CCH₂CH₂C adsorbed on Ir(111) with an N precoverage of 3.9 nm⁻², surface cell area 1.03 nm² | RPBE//rev-vdW-DF2 (remark: the same calculation in rev-vdW-DF2 missed its lab check on clean surfaces) | ΔE_form (ref. CH₄(g) and H₂(g)): 4.81 eV | change in adsorption energy relative to the clean surface (positive = weaker binding): 0.79 eV
ZrSSe over ZrSe₂ (S, Zr and Se planes from the bottom up) under AbC AcB-to-AbC BaC sliding, site order bottom to top, uppercase = anion, coherently strained layers | r²SCAN+rVV10 (remark: not checked against measurements) | a: 3.761 Å | biaxial lattice strain on ZrSe₂: -0.80 % | biaxial strain in the ZrSSe layer (S-Zr-Se from the bottom): 0.75 % | magnitude of the electrostatic potential step across a lone ZrSSe layer on this lattice: 0.086 V | change in the electrostatic potential jump, upper minus lower vacuum: -63.4 mV | switchable out-of-plane polarization P_2D (half the absolute change in dipole per area): 0.281 pC/m
ZB GaAs, complex formed by copper on the gallium site and boron on the gallium site, charge -2, atom: As with 1 B at 2.14 Å, 1 Cu at 2.38 Å and 2 Ga at 2.45 to 2.46 Å, 2.1 Å from the defect | r²SCAN ΔSCF (remark: such values missed their lab check; one k-point can split like atoms by about 0.3 eV) | As 3d binding energy shift with respect to the pristine bulk: -0.70 eV | initial-state contribution to the As 3d core-level shift relative to the perfect crystal: -0.72 eV | final-state term of the As 3d CLS (referenced to the defect-free bulk): 0.02 eV
the aqueous cleavage of the Si-N bond of Si(NH2)2(OH)-NHSiH3 (a cluster model of silicon nitride) by F⁻, 2 further explicit waters, etchant at 1 mol/L, associative path | PBE0-D3(BJ)/SMD//B3LYP-D4 (remark: this method missed its lab check; ωB97M-V's Si-N barriers are far below those from measured etch rates) | free energy of activation ΔG_act (25 °C, max. rise from reactants or any prior minimum): 61.7 kJ/mol | log10(k_Eyring/s⁻¹) per bond at 25 °C with 1 mol/L etchant: 2.0
intermediate in aqueous HO₂⁻ oxidation of the Ga-P bond in the Ga(OH)₂(H₂O)-PH₂ GaP cluster model, 3 further explicit waters, etchant at 1 mol/L, multistep oxidation; at this point: with the bond whole and no new group other than water on the metal after the oxidant has split | ωB97M-V/SMD//B3LYP-D4 | WBI(Ga–P_leaving): 0.72 | IAO atomic charge at the Ga centre: 1.12 e | charge of the departing P atom in the intrinsic atomic orbital basis: 0.89 e
adsorbate-free Al (111) facet, surface Al atom (bonded to 7 Al, and to C of the adsorbate; 0.3 Å above the adsorbate-free surface's top heavy atom) beside the adsorbed product of the step RuCp2 → Ru(C5H5)* + C5H5*, surface coverage 0.91 nm⁻² | r²SCAN+rVV10 (remark: the product may have lower forms) | shortest Al–Al bond: 2.76 Å | longest Al–Al bond length: 2.97 Å | Al(surface)-C(adsorbate) bond distance: 2.35 Å
NbC [Fm3̄m], zirconium diffusion via vacancies, substitutional on the Nb site, paired with V_Nb | PBEsol on r²SCAN geometries (remark: not checked against measurements; the ideal crystal is unstable in this method) | solute–vacancy binding enthalpy at 0 K (positive when the pair is bound): -0.05 eV
perovskite phase of KNbO₃, (110)-oriented film under 0% biaxial strain, space group R3m, pseudocubic axes with a ≤ b, single domain, 0 K, constant strain | DFT-PBEsol (remark: the same calculation in r2SCAN+rVV10 missed its lab check; the cell is polar, so this may be a frozen ferroelectric's response; one mode may be slightly unstable) | large-signal εr (E ⊥ film plane, ±1 MV/cm): 37.4 | field-induced polarization perpendicular to the film at 1 MV/cm, for the stiffer field polarity: 2.93 μC/cm² | electrostatic energy density stored at 1 MV/cm in the dielectrically stiffer direction along the film normal: 1.42 J/cm³
Si(100)-(2×1):H with one H bonded to each Si of every dimer, band of the antisymmetric C-H stretch of CH2 bonded to two C (one mode per cell) at the reacting site after the step Si-H* + Ru(EtCp)(dmpd) → Si-Ru(EtCp)* + Hdmpd (dmpd = 2,4-dimethylpentadienyl), cell area 1.2 nm² | r²SCAN+rVV10 (remark: not checked against measurements; the product may have lower forms) | absolute IR intensity A per cell (E-field perpendicular to the surface): 0.5 km/mol
Os [P63/mmc], Al on Os's site at the I2 stacking fault on (0001) | RPBE on r²SCAN geometries (remark: not checked against measurements; the reference site may not be converged) | segregation energy at the site closest to the fault plane (negative = bound): -0.482 eV
SrTiO₃(001) (tetragonal, SrO-terminated), bare before adsorption of 7.4 HF per nm², 1.21 nm² surface cell | rev-vdW-DF2//r²SCAN+rVV10 (remark: a rebuilt layer, which a real surface needn't reach) | shift of the vacuum level from the unmodified surface, relative to the potential deep in the slab: 2.42 eV
zircon-type HfSiO₄, vanadium on the hafnium site, charge 0, spin 1/2, about D2d symmetry, nucleus: Si with 4 O at 1.63 Å, 3.55 Å from the atom with the most spin, mean of 4 alike | DD-PBE0 on HSE06 geometries | ∫(ρ↑ − ρ↓) dV over the atom's Voronoi cell: 0.001 electrons
initially clean Cu(111) surface with F at a coverage of 9.1 × 10¹⁴ cm⁻², recoil ejection of F from the surface, single recoil event of 4.12 eV, outermost F knocked outward at 0° to the surface normal, 3 F-Cu bonds to the substrate, 0.66 nm² supercell at 0 K | r²SCAN molecular dynamics | local magnetic moment in the atomic spheres of the F at 8.55 fs: 0.00 Bohr magnetons | local magnetic moment in the atomic spheres of the F at 19.05 fs: 0.00 Bohr magnetons | local magnetic moment in the atomic spheres of the F at 33.12 fs: 0.44 Bohr magnetons | local magnetic moment in the atomic spheres of the F at 47.94 fs: 0.52 Bohr magnetons | local magnetic moment in the atomic spheres of the F at 67.54 fs: 0.60 Bohr magnetons
TaN [Fm3̄m], unsupported Ø 0.99 nm nanowire with [100] axial orientation, made, 32 atoms per unit cell, composition Ta₁₆N₁₆ | RPBE on rescaled r²SCAN geometries (remark: functionals differ widely on its moments) | highest atom-resolved magnetic moment: 0.09 Bohr magnetons | minimum atomic magnetic moment m_min (negative when opposite to the largest moment): 0.00 Bohr magnetons | summed site magnetic moments Σm_i per 32-atom cell: 0.95 Bohr magnetons
Ni(111) (clean surface), ordered monolayer of the phosphonic acid C18H39O3P (R-PO(OH)2 → RPO3H* + ½ H2, R = octadecyl), molecules packed at 3.21 per nm², 1 to a cell | rev-vdW-DF2 (remark: this kind of calculation missed its lab check; such changes were mostly too negative) | WF shift vs. uncoated substrate: -0.96 eV
bare (100) face of TiN, Mo atom (bonded to O and 4 Cl, and to N of the surface) of intact adsorbed MoOCl4, surface coverage 0.86 nm⁻² | PBEsol ΔSCF on r²SCAN+rVV10 geometries (remark: its lab check passed, but had no case like this; partly dissociated, with a bond stretched by over 18%; may be in another magnetic state; its calibration, in a metal, may not carry over; less sure for a transition metal in a compound) | Mo 3d5/2 core-level binding energy relative to EF (calibrated against one experimental peak): 228.61 eV
short-circuited stack of SrO-terminated SrRuO₃(001) bottom electrode, tetragonal P4mm PbTiO₃ (001) film and Ag(001) top electrode, 17 cation layers ending in TiO₂, cubic perovskite SrRuO₃ and fcc Ag coherently strained to the film, ideal abrupt interfaces, single-domain, P ↓ spontaneously reversed from P ↑ | r²SCAN+rVV10 (remark: not checked against measurements; the top electrode is strained by up to 5.0%; sensitive to the k-mesh; carriers spilled into the film in r2SCAN+rVV10, so barriers and fields reflect a pinned band edge, not the interface) | out-of-plane electric field Ez inside the film (negative if antiparallel to P): -3.7 MV/cm
zinc-blende CdTe [F4̄3m], complex formed by hydrogen at an interstitial site and a vacant cadmium site, most stable configuration of each charge state | DFT-r2SCAN (remark: not checked against measurements) | lowest principal value of the defect elastic dipole, q = -1, Fermi energy at the valence-band maximum (expansion positive): -5.5 eV | intermediate principal component of the defect elastic dipole in charge state -1, Fermi energy at the valence-band maximum, positive for a defect that expands the host: -4.3 eV | largest principal value of the elastic dipole tensor in charge state -1 with the Fermi level at the VBM (positive for lattice expansion): -4.3 eV
the aqueous equilibrium [Al(H2O)6]³⁺ + C2H4NO2⁻ ⇌ [Al(C2H4NO2)(H2O)4]²⁺ + 2 H2O, ligand, in any protonation state: glycinate | LC-ωPBE-D3(BJ)/SMD//B3LYP-D4 with no outer waters (remark: the same calculation in ωB97M-V/SMD missed its lab check; the method's mean absolute error on like measurements is 10.4 log units) | log10 of the complex formation constant at 25 °C: 21.1
amorphous Ga2O3, H atom (of a hydroxyl; nearest O at 0.982 and 1.86 Å; its O has Ga at 1.88 Å (which has 4 O), Ga at 1.96 Å (5 O)) at interstitial H (charge +1; as a hydroxyl; nearest metals Ga at 2.5 Å, Ga at 2.5 Å, Ga at 2.7 Å, Ga at 2.9 Å and Ga at 3.1 Å) | DFT-r2SCAN (remark: such values missed their lab check, which had only other elements; a learned potential made the glass) | NQCC C_Q for ²H: 0.238 MHz | EFG asymmetry parameter η: 0.12
cubic Y₂O₃ [Ia3̄], zinc on the yttrium site, Y site surrounded by 6 O atoms averaging 2.28 Å away, m_tot(q = +1) = 2 μB, m_tot(q = 0) = 1 μB | DFT-r2SCAN (remark: the same atoms are lower as another defect) | total mass-weighted distortion ΔQ (+1/0): 2.00 amu^½ Å | largest single-atom relaxation between charge states +1 and 0: 0.11 Å
amorphous InGaZnO4 (cooled at 3 K/ps), O atom (bonded to 2 Ga and 1 Zn; 3.39 Å from the defect) at interstitial H (charge +1; as a hydroxyl; nearest metals Ga at 2.2 Å, Zn at 2.4 Å, Zn at 2.4 Å, Zn at 2.5 Å and In at 2.7 Å) | HSE06 on r²SCAN geometries (remark: such values missed their lab check; a learned potential made the glass) | ¹⁷O quadrupolar coupling constant C_Q: 5.31 MHz
gaseous BCl2(hmds), name: (bis(trimethylsilyl)amino)dichloroborane | B2GP-PLYP-D3(BJ)//ωB97X-D3(BJ) (remark: not checked against measurements) | IP_ad: 8.54 eV
amorphous Al₂O₃ with 7.2 F atoms/nm², Si atom (bonded to H and 3 C) of intact adsorbed SiHMe3, surface coverage 0.90 nm⁻² | PBEsol ΔSCF on r²SCAN+rVV10 geometries (remark: not checked against measurements; one small patch, and a learned potential made the glass; the surface is metastable, as it has a lower form) | core-level Si 2p3/2 binding-energy shift (relative to Si bonded to H and 3 C in gaseous SiHMe3): 0.94 eV
lone Ni adatom on stepped Rh(111) at the B step (triangular microfacet) | transition-state theory on RPBE with PBEsol's prefactor (remark: the same calculation in r2SCAN+rVV10 missed its lab check on barriers; only a scale, as the barrier is under 3 kT) | intralayer hop rate per path on the terrace, 400 °C: 1.6e+11 s⁻¹
Ta₂N [P3̄1m], migration of the chromium interstitial | DFT-r2SCAN (remark: not checked against measurements) | barrier to migration parallel to the (001) plane: 0.94 eV | activation energy for migration in three dimensions: 1.01 eV | solution energy at the highest saddle point, relative to bulk Cr: 7.45 eV | energy cost of the true interstitial over the most stable form, where it replaces a host atom on its site: 0.14 eV | migration barrier for purely interstitial diffusion, without occupying a host lattice site: 0.80 eV
4H-SiC [P63mc], P on Si's site next to a vacancy of Si, on the hexagonal site of Si and the quasi-cubic site of Si, net spin 3 μB at charge 0 and 2 μB at charge -1, in a metastable form at charge 0 | DFT-HSE06 | charge-state transition level (0/1-) referenced to the VBM: 1.69 eV | charge-state transition level (0/1-) under the CBM: 1.45 eV
a shorted capacitor of polar (Pca21) HfO2 (001) between W(110) electrodes, 8 cation planes thick, bcc W strained to fit the film, abrupt single-domain model, polarization counted from cubic fluorite, with 1 O removed for each outermost cation at its top interface, polarized away from the top interface | PBEsol on r²SCAN+rVV10 geometries (remark: not checked against measurements) | out-of-plane electric field Ez inside the film (negative if antiparallel to P): 3.5 MV/cm
protonolysis reaction SiF₃NH₂(g) + NH₃(g) → SiF₂(NH₂)₂(g) + HF(g) | transition-state theory with Eckart tunneling on ωB97M-V//ωB97X-D3(BJ) (remark: this method missed its lab check on rates) | log10 k at 100 °C (high-pressure limit, k in cm³ molecule⁻¹ s⁻¹): -26.4 | log10 k at 200 °C (high-pressure limit, k in cm³ molecule⁻¹ s⁻¹): -23.8 | log10 k at 300 °C (high-pressure limit, k in cm³ molecule⁻¹ s⁻¹): -22.1 | log10 k at 400 °C (high-pressure limit, k in cm³ molecule⁻¹ s⁻¹): -20.9
ferroelectric orthorhombic HfO₂, complex formed by nitrogen on the oxygen site and carbon on the oxygen site, most stable configuration of each charge state | DFT-HSE06 (remark: not checked against measurements) | lowest principal value of the defect elastic dipole, q = +1, Fermi energy at the valence-band maximum (expansion positive): -7.2 eV | intermediate principal component of the defect elastic dipole in charge state +1, Fermi energy at the valence-band maximum, positive for a defect that expands the host: 9.6 eV | largest principal value of the elastic dipole tensor in charge state +1 with the Fermi level at the VBM (positive for lattice expansion): 19.3 eV
HfN [Fm3̄m], V solute, chemical-potential range limited by precipitation of the pure elements or by vacancies forming spontaneously, without other compounds as competing phases | RPBE on r²SCAN geometries (remark: the same calculation in r2SCAN missed its lab check) | equilibrium Ea for Hf-vacancy-assisted diffusion from the ground-state site, Hf-rich: 4.16 eV | equilibrium Ea for Hf-vacancy-assisted diffusion from the ground-state site, N-rich: 3.39 eV
(101) surface of α-cristobalite SiO₂ with a single-silanol density of 4.9 nm⁻², Si atom (in a molecule with no bond to the surface; bonded to 3 O and C) of intact adsorbed SiMe(OMe)3, surface coverage 0.61 nm⁻² | r²SCAN+rVV10 | Si-O bond length (min): 1.63 Å | maximum bond distance r_max(Si–O): 1.64 Å | internuclear distance of the silicon-carbon bond: 1.85 Å | vertical position with respect to the top non-H surface atom prior to adsorption: 2.1 Å